Simulation summary

Formula; Symmetry; System; Method; Density of states within about 0.4 eV of the Fermi level [states/eV per atom]
ScIrGa; Pnma; germanium-on-gallium substitution, substitution level 1/8; LDA; 0.524